First-principles data

trigonal Ni5Co2Fe3 (P3m1), copper atom occupying a nickel lattice site (site 5 of 5), 20% Cu-doped
functional: r2SCAN
D(E) averaged from about 0.4 eV below to about 0.4 eV above EF: 0.909 states/eV per atom
electron spin polarization in an energy window around EF: -70.07 %
net spin magnetic moment per cell: 14.67 Bohr magnetons
largest atomic spin magnetic moment: 2.770 Bohr magnetons